Calculated properties

amorphous InGaZnO4 generated with a cooling rate of 270 K/ps, Ga atom (bonded to 4 O; 3.03 Å from the defect) at interstitial H (charge -1; as a hydroxyl; nearest metals Ga at 2.5 Å, Zn at 2.6 Å, Ga at 2.6 Å, In at 2.8 Å and Ga at 3.0 Å) / DFT (r2SCAN) (remark: not checked against measurements; a learned potential made the glass; metals trap two of the electrons, and in HSE06 such forms are almost never as stable as charge +1; includes a lasting rearrangement of the glass; without the cell's charged background, about 0.2 eV higher per unit of positive charge; with the core hole its sign may differ) / initial-state ΔBE(Ga 1s) vs. the Ga mean in the defect-free film 0.22 eV / change in the atom's initial-state Ga 1s binding energy on introducing the defect 0.31 eV